DFT results

## amorphous SnO2-In2O3-ZnO (molar ratio 71.3:14.9:13.8)
r2SCAN+rVV10 results
remark: a learned potential made the glass
harmonic heat capacity (100 K): 0.164 J/(g K)
harmonic heat capacity (150 K): 0.241 J/(g K)
harmonic heat capacity (200 K): 0.301 J/(g K)
harmonic heat capacity (250 K): 0.345 J/(g K)
harmonic heat capacity (300 K): 0.378 J/(g K)
harmonic heat capacity (400 K): 0.419 J/(g K)

## amorphous Se44Ge25Sb17As14
r2SCAN+rVV10 results
remark: a learned potential made the glass
harmonic heat capacity (100 K): 0.210 J/(g K)
harmonic heat capacity (150 K): 0.249 J/(g K)
harmonic heat capacity (200 K): 0.268 J/(g K)
harmonic heat capacity (250 K): 0.277 J/(g K)
harmonic heat capacity (300 K): 0.283 J/(g K)
harmonic heat capacity (400 K): 0.289 J/(g K)

## amorphous GeO2-SiO2 (molar ratio 50:50)
r2SCAN+rVV10 results
remark: a learned potential made the glass
harmonic heat capacity (500 K): 0.741 J/(g K)
harmonic heat capacity (600 K): 0.783 J/(g K)

## amorphous Hf0.52Si0.32La0.16O1.4N0.35
r2SCAN+rVV10 results
remark: a learned potential made the glass
harmonic heat capacity (100 K): 0.137 J/(g K)
harmonic heat capacity (150 K): 0.200 J/(g K)
harmonic heat capacity (200 K): 0.251 J/(g K)
harmonic heat capacity (250 K): 0.291 J/(g K)
harmonic heat capacity (300 K): 0.322 J/(g K)
harmonic heat capacity (400 K): 0.364 J/(g K)

## amorphous Al2O3–K2O–CaO–SiO2 (27.7 mol% Al2O3, 18.2 mol% K2O, 30.7 mol% CaO, 23.4 mol% SiO2)
r2SCAN+rVV10 results
remark: a learned potential made the glass
harmonic heat capacity (100 K): 0.323 J/(g K)
harmonic heat capacity (150 K): 0.472 J/(g K)
harmonic heat capacity (200 K): 0.587 J/(g K)
harmonic heat capacity (250 K): 0.677 J/(g K)
harmonic heat capacity (300 K): 0.748 J/(g K)
harmonic heat capacity (400 K): 0.846 J/(g K)

## an amorphous solid of 10.0% As, 30.0% Cu, 6.0% Se, 54.0% Te by atoms
r2SCAN+rVV10 results
remark: a learned potential made the glass
harmonic heat capacity (100 K): 0.197 J/(g K)
harmonic heat capacity (150 K): 0.223 J/(g K)
harmonic heat capacity (200 K): 0.233 J/(g K)
harmonic heat capacity (250 K): 0.239 J/(g K)
harmonic heat capacity (300 K): 0.242 J/(g K)
harmonic heat capacity (400 K): 0.245 J/(g K)

## Fe62P17Co14Ni7 glass
r²SCAN results
remark: a learned potential made the glass; some cells are partly ordered
harmonic heat capacity (100 K): 0.250 J/(g K)
harmonic heat capacity (150 K): 0.340 J/(g K)
harmonic heat capacity (200 K): 0.389 J/(g K)
harmonic heat capacity (250 K): 0.416 J/(g K)
harmonic heat capacity (300 K): 0.433 J/(g K)
harmonic heat capacity (400 K): 0.450 J/(g K)

## amorphous SrO–ZrO2 (50 mol% SrO, 50 mol% ZrO2)
r2SCAN+rVV10 results
remark: a learned potential made the glass
harmonic heat capacity (100 K): 0.206 J/(g K)
harmonic heat capacity (150 K): 0.299 J/(g K)
harmonic heat capacity (200 K): 0.365 J/(g K)
harmonic heat capacity (250 K): 0.412 J/(g K)
harmonic heat capacity (300 K): 0.444 J/(g K)
harmonic heat capacity (400 K): 0.483 J/(g K)